DFT results

[LC-ωPBE-D3(BJ)/SMD//B3LYP-D4 with no outer waters] aqueous conversion of [Bi(NH3)2(H2O)6]³⁺ (dodecahedral, singlet) to [Bi(NH3)2(H2O)4]³⁺ (pentagonal pyramidal, singlet), reaction balanced with liquid water (remark: not checked against measurements): standard ΔG at 25 °C = -2.8 kJ/mol
[DFT (PBEsol)] barium-doped ZrO2 in the polar Pca2_1 phase, Ba on 3.12% of cation sites with compensating V_O on 1.56% of O sites, (111) film under -3% biaxial strain, one quasirandom Zr31BaO63 supercell, lowest of the unconstrained polarization-reversal paths found, 32 f.u. reversed (remark: not checked against measurements): ferroelectric switching barrier = 17.5 meV per formula unit
[scalar-relativistic PBE0] an isolated pair of neutral Sn and Pb atoms, lowest electronic state found, spin-unrestricted (remark: unlike r2SCAN's): 2M_S at R = 0.5 Å = 2
[rev-vdW-DF2] surface reaction CH2C(C)C(CH2)CH2_ads → CH2C(C)C(CH)CH2_ads + H_ads on single-crystal Ru(10-15) (remark: this method missed its lab check): reaction barrier measured from the adsorbed reactant = 0.84 eV